Calculated properties

Compound  Space group  Functional  Remark  Energy of mixing from InSbSe and InSbS in the Pm structure [meV/atom]
In2Sb2SeS  Pm, monoclinic  vdW-DF-C09  doubtful: it includes the strain energy of another functional's geometry  -1.653